r2SCAN gives the (11-20) facet of IrCo2Ag intermetallic in R-3m (5.3 Å thick film) a magnetization M of 1.1 μB per atom.